Calculated properties

Compound; Space group; Functional; Enthalpy of formation [eV atom⁻¹]
SnMnO3; No. 62; r2SCAN+U; -1.96
In2ZnMg2; No. 38; r²SCAN; -0.07